Computed values

HSE06 hybrid DFT run on α-quartz SiO2, (B_{Si} + Li_{i}) complex, global-minimum configuration found for each charge state (remark: energies and stresses disagree on it; not checked against measurements) finished: pressure derivative of the (+1/0) level position above the valence-band maximum = -73 meV/GPa, shift per unit pressure of the (+1/0) trap depth measured from the conduction band edge, E_C − E_T = 178 meV/GPa